| Crystal | Symmetry | Method | Remark | Result |
|---|---|---|---|---|
| GaAlSe3 | R3c | DFT (r2SCAN) | - | direction-averaged hole mass mh (harmonic mean) 0.482 m₀ |
| K2Mg2CuAgSe4 | P-1, triclinic | DFT (r2SCAN) | doubtful | direction-averaged hole mass mh (harmonic mean) 0.910 m₀ |
| SrIn2SnO6 | R-3, rhombohedral | HISS+SOC | doubtful | direction-averaged hole mass mh (harmonic mean) 1.620 m₀ |
| InTiF5 | Imm2, orthorhombic | DFT (PBEsol) | - | direction-averaged hole mass mh (harmonic mean) 0.896 m₀; Hill-averaged shear modulus GH 6.22 GPa; aggregate Young's modulus Y (VRH) 17.45 GPa; Poisson's ratio (Voigt–Reuss–Hill average) 0.402; longitudinal wave velocity of the polycrystalline aggregate 3.432 km/s |
| Mg2HgZnS4 | I-42m, tetragonal | SCAN+rVV10 | - | direction-averaged hole mass mh (harmonic mean) 0.484 m₀ |
| CaYPS | R3m, rhombohedral | DFT (PBEsol) | - | direction-averaged hole mass mh (harmonic mean) 0.407 m₀; Hill-averaged shear modulus GH 49.19 GPa; aggregate Young's modulus Y (VRH) 119.9 GPa; elastic tensor component C11 137.0 GPa; elastic tensor component C12 36.01 GPa; elastic tensor component C13 43.24 GPa |
| CdBeZnHgTe4 | I-4, tetragonal | DFT (PBEsol) | - | direction-averaged hole mass mh (harmonic mean) 0.179 m₀; Hill-averaged shear modulus GH 21.07 GPa; aggregate Young's modulus Y (VRH) 55.15 GPa; elastic tensor component C11 67.50 GPa; elastic tensor component C12 39.58 GPa; elastic tensor component C13 38.71 GPa |
| Cd2Zn3S4Se | Imm2, orthorhombic | r2SCAN+rVV10 | - | direction-averaged hole mass mh (harmonic mean) 0.405 m₀ |